DFT results

rhombohedral OsNaO₃ [R-3, #148], spin polarization neglected / r²SCAN / density ρ 6.95 g/cc / E_coh 4.89 eV/atom / DOS at E_F 0.423 per eV per atom
rhombohedral silver bismuth selenide / r2SCAN+rVV10 / density ρ 8.08 g/cc / formation energy with respect to competing phases -9 meV atom⁻¹ / E_coh 3.11 eV/atom; vs experiment: AgBiSe2 (P-3m1): density 7.95 g/cm³ (300 K, X-ray density)
rhombohedral YCrB₂O₆ [R-3, #148] / r2SCAN+U / density ρ 4.21 g/cc / formation energy with respect to competing phases 14 meV atom⁻¹
Sr2CaWO6 [Fm-3m] / r²SCAN / density ρ 5.83 g/cc / E_coh 6.06 eV/atom
LiFe2F6 [P2] / r2SCAN+U / density ρ 3.79 g/cc / formation energy with respect to competing phases 23 meV atom⁻¹
tetragonal Al₄Sr [I4/mmm, #139] / r²SCAN / density ρ 2.92 g/cc / formation energy with respect to competing phases -68 meV atom⁻¹ / E_coh 3.49 eV/atom / DOS at E_F 0.25 per eV per atom; vs experiment: density 2.948 g/cm³ (X-ray density)
Bi2O2S [C2/m] / r2SCAN+rVV10 / density ρ 9.13 g/cc / formation energy with respect to competing phases -45 meV atom⁻¹ / E_coh 3.89 eV/atom
vacancy-ordered double perovskite Rb2TiCl6 [Fm-3m] / r2SCAN+rVV10 / density ρ 3.00 g/cc / formation energy with respect to competing phases -130 meV atom⁻¹ / E_coh 3.80 eV/atom; vs experiment: density 2.92 g/cm³ (298 K)
monoclinic ScCu₅S₄ [Pm, #6] / r²SCAN / density ρ 5.08 g/cc / formation energy with respect to competing phases 49 meV atom⁻¹ / E_coh 4.21 eV/atom
Th2Pd [I4/mcm] / r²SCAN / density ρ 11.86 g/cc / E_coh 5.84 eV/atom / DOS at E_F 0.973 per eV per atom
monoclinic PtSiS [P2₁/c, #14] / r²SCAN / density ρ 8.40 g/cc / formation energy with respect to competing phases 17 meV atom⁻¹ / E_coh 5.25 eV/atom
monoclinic CaGeO₃ (calcium metagermanate) [C2/c, #15] / r²SCAN / density ρ 3.98 g/cc / formation energy with respect to competing phases 14 meV atom⁻¹ / E_coh 5.42 eV/atom; vs experiment: CaGeO3 (perovskite, Pnma): density 5.17 g/cm³
monoclinic SrSO₃ (strontium sulfite) [P2₁/m, #11] / GGA-PBE / density ρ 3.77 g/cc / formation energy with respect to competing phases 55 meV atom⁻¹ / E_coh 4.97 eV/atom; vs experiment: SrSO3 (orthorhombic): density 3.9 g/cm³
monoclinic KSbS₂ [C2/c, #15] / GGA-PBE / density ρ 2.99 g/cc / formation energy with respect to competing phases -38 meV atom⁻¹ / E_coh 3.18 eV/atom; vs experiment: density 3.19 g/cm³ (direct density measurement)
trirutile-type magnesium bismuthate / r²SCAN / density ρ 7.81 g/cc / formation energy with respect to competing phases 14 meV atom⁻¹ / E_coh 3.98 eV/atom
rhombohedral CuS (copper monosulfide) [R-3m, #166] / r²SCAN / density ρ 4.72 g/cc / E_coh 3.71 eV/atom / DOS at E_F 0.582 per eV per atom; vs experiment: CuS (P63/mmc): cohesive energy 668 kJ/mol (heats of formation); CuS (covellite, P63/mmc): density 4.6 g/cm³
orthorhombic Au₂Y₇Te₂ [Imm2, #44] / GGA-PBE / density ρ 6.79 g/cc / formation energy with respect to competing phases -8 meV atom⁻¹ / E_coh 4.53 eV/atom / DOS at E_F 1.03 per eV per atom
triclinic MnNaSbO₃ [P-1, #2] / r2SCAN+U / density ρ 4.13 g/cc
tetragonal Mn₂Mg₂CsAs₃ [P4mm, #99] / r2SCAN+rVV10 / density ρ 4.30 g/cc / formation energy with respect to competing phases 16 meV atom⁻¹ / E_coh 3.25 eV/atom
monoclinic FeLiSiO₄ [Pc, #7] / r2SCAN+U / density ρ 3.04 g/cc / formation energy with respect to competing phases 69 meV atom⁻¹
PtC6BiTe [P3m1] / r2SCAN+rVV10 / density ρ 6.86 g/cc / formation energy with respect to competing phases 66 meV atom⁻¹ / E_coh 6.44 eV/atom / DOS at E_F 0.16 per eV per atom
wurtzite zinc sulphide / r²SCAN / density ρ 4.13 g/cc / formation energy with respect to competing phases -598 meV atom⁻¹; vs experiment: density 4.09 g/cm³ (wurtzite 2H, X-ray density)
cubic NbI₂ (niobium diiodide) [F-43m, #216] / r2SCAN+rVV10 / density ρ 6.53 g/cc / formation energy with respect to competing phases 108 meV atom⁻¹ / E_coh 3.72 eV/atom
SnC2O4 [C2/c] / GGA-PBE / density ρ 2.87 g/cc / formation energy with respect to competing phases 76 meV atom⁻¹ / E_coh 5.68 eV/atom